At the PBEsol on r2SCAN+rVV10 geometries level, a freestanding Hf0.5Zr0.5O2 membrane with (001) faces and 6 cation layers, derived from the polar oIII polymorph (Pca2_1) (polar axis c, Hf and Zr in alternate planes, with 1 × (O replaced by N on the positive face and H⁺ added on the negative face) per 26 Å² cell) (remark: not checked against measurements; sensitive to the arrangement of H) shows a vacuum level difference between the polar faces (positive minus negative) of 1.27 eV.